| compound | space group | case | functional | remark | result |
|---|---|---|---|---|---|
| IrPt₂ | - | slab model of the (101̄0) surface, ~12 Å thick ({211} of the parent cubic lattice), outermost Pt replaced by Ni | DFT (PBEsol) | - | DOS near EF (about ±0.2 eV) 1.539 states/eV per atom; spin polarisation near the Fermi level -9.69 %; maximum spin magnetic moment on a single atom 0.709 μB |
| Mg₄ScZn₅ | P4/mmm, no. 123 | (101)-oriented surface, film thickness 12.8 Å | DFT (r2SCAN) | doubtful | DOS near EF (about ±0.2 eV) 0.455 states/eV per atom |
| Zr₂Ge | I4/mmm, no. 139 | - | r2SCAN+rVV10 | - | DOS near EF (about ±0.2 eV) 0.560 states/eV per atom |
| Hf₆CoPd₂ | Amm2, no. 38 | (010)-oriented surface, film thickness 6.9 Å | hybrid DFT (HSE06) | - | DOS near EF (about ±0.2 eV) 0.823 states/eV per atom |
| MgAgZn₂ | I4̄m2, no. 119 | (100)-oriented surface, film thickness 8.2 Å | DFT (r2SCAN) | - | DOS near EF (about ±0.2 eV) 0.307 states/eV per atom |
| ZrCoBC | P4/nmm, no. 129 | (100)-oriented surface, film thickness 6.7 Å | DFT (r2SCAN) | - | DOS near EF (about ±0.2 eV) 0.468 states/eV per atom |
| V8Mo4Cr | C2/m | (100) surface, 8.5 Å film | HSE03 | - | DOS near EF (about ±0.2 eV) 0.731 states/eV per atom |
| α-Cr | - | - | DFT (PBEsol) | - | DOS near EF (about ±0.2 eV) 0.688 states/eV per atom; avg. Fermi velocity vF 5.406 10⁵ m/s |
| YCu₂Zn | Pnma, no. 62 | (100)-oriented surface, film thickness 10.2 Å | DFT (LDA) | - | DOS near EF (about ±0.2 eV) 0.468 states/eV per atom |
| TiAgIn | C2/m, no. 12 | (100)-oriented surface, film thickness 21.4 Å | DFT (PBEsol) | - | DOS near EF (about ±0.2 eV) 0.792 states/eV per atom; spin polarisation near the Fermi level 0.43 %; maximum spin magnetic moment on a single atom 0.709 μB |
| β-Mn-type Pd₃Ag₂S | - | (001)-oriented surface, film thickness 3.6 Å | DFT (r2SCAN) | - | DOS near EF (about ±0.2 eV) 0.324 states/eV per atom |
| GeS | P6₃mc, no. 186 | - | DFT (LDA) | - | DOS near EF (about ±0.2 eV) 0.056 states/eV per atom |
| MgZr₄Zn | P4/mmm, no. 123 | - | hybrid DFT (HSE06) | - | DOS near EF (about ±0.2 eV) 0.787 states/eV per atom |
| PdAl₂ | - | slab model of the (110) surface, approximately 15 Å thick, with Cd on the outermost Al sites | DFT (r2SCAN) | doubtful | DOS near EF (about ±0.2 eV) 0.420 states/eV per atom |
| Rh₆NiAl₅ | Cmmm, no. 65 | (010)-oriented surface, film thickness 18.8 Å | DFT (LDA) | - | DOS near EF (about ±0.2 eV) 0.718 states/eV per atom; spin polarisation near the Fermi level -28.28 %; maximum spin magnetic moment on a single atom 0.486 μB |
| NbAu₄ | I4/mmm, no. 139 | (001)-oriented surface, film thickness 10.2 Å | DFT (PBEsol) | - | DOS near EF (about ±0.2 eV) 0.463 states/eV per atom |
| CaSc₄Zn₅ | P4/mmm, no. 123 | (101)-oriented surface, film thickness 6.6 Å | r2SCAN+D3(BJ) | - | DOS near EF (about ±0.2 eV) 0.930 states/eV per atom |
| InBi₃Te₄ | I4/mmm, no. 139 | (100)-oriented surface, film thickness 9.6 Å | hybrid DFT (HSE06) | - | DOS near EF (about ±0.2 eV) 0.380 states/eV per atom |
| ε-Au₃In | - | (001)-oriented surface, film thickness 20.5 Å | hybrid DFT (HSE06) | - | DOS near EF (about ±0.2 eV) 0.249 states/eV per atom |
| IrCu₃Al₆ | P3m1, no. 156 | (112̄0)-oriented surface, film thickness 6.2 Å | DFT (LDA) | doubtful | DOS near EF (about ±0.2 eV) 0.318 states/eV per atom |
| PtCuAl | - | slab model of the (110) surface, approximately 8 Å thick, with Ag on the outermost Cu sites | DFT (r2SCAN) | - | DOS near EF (about ±0.2 eV) 0.404 states/eV per atom |
| Ta₂V₂CN₃ | P3m1, no. 156 | - | DFT (r2SCAN) | - | DOS near EF (about ±0.2 eV) 0.677 states/eV per atom |
| AgCu₄ | C2/m, no. 12 | (001)-oriented surface, film thickness 8.2 Å | hybrid DFT (HSE06) | doubtful | DOS near EF (about ±0.2 eV) 0.283 states/eV per atom |
| UBiTe | P4/nmm, no. 129 | (100)-oriented surface, film thickness 4.3 Å | DFT (r2SCAN) | - | DOS near EF (about ±0.2 eV) 0.436 states/eV per atom; spin polarisation near the Fermi level 85.44 %; maximum spin magnetic moment on a single atom 2.775 μB |
| In₂Sn | C2/m, no. 12 | - | MS-B86bl | doubtful | DOS near EF (about ±0.2 eV) 0.433 states/eV per atom |
| Ba₃Ca | P4/mmm, no. 123 | (110)-oriented surface, film thickness 16.9 Å | r2SCAN+SOC | - | DOS near EF (about ±0.2 eV) 1.547 states/eV per atom |
| LaSc₂Ga₄ | Immm, no. 71 | (010)-oriented surface, film thickness 8.3 Å | DFT (r2SCAN) | - | DOS near EF (about ±0.2 eV) 0.840 states/eV per atom |
| Au₇In₆Sb₂ | P3̄m1, no. 164 | (0001)-oriented surface, film thickness 18.7 Å | hybrid DFT (HSE06) | doubtful | DOS near EF (about ±0.2 eV) 0.348 states/eV per atom |
| Cr₂As | P4/nmm, no. 129 | (100)-oriented surface, film thickness 5.2 Å | DFT (LDA) | doubtful | DOS near EF (about ±0.2 eV) 1.154 states/eV per atom; spin polarisation near the Fermi level 6.81 %; maximum spin magnetic moment on a single atom 2.667 μB |
| Ti₂V₂GaS₈ | Imm2, no. 44 | (110)-oriented surface, film thickness 4.8 Å | DFT (PBEsol) | - | DOS near EF (about ±0.2 eV) 0.486 states/eV per atom; spin polarisation near the Fermi level 33.32 %; maximum spin magnetic moment on a single atom 0.217 μB |
| Ir₄Rh | R3̄m, no. 166 | (101̄1)-oriented surface, film thickness 9.3 Å | hybrid DFT (HSE06) | - | DOS near EF (about ±0.2 eV) 0.878 states/eV per atom |
| Ti₂GaC | R3m, no. 160 | - | DFT (r2SCAN) | - | DOS near EF (about ±0.2 eV) 0.293 states/eV per atom; avg. Fermi velocity vF 4.813 10⁵ m/s |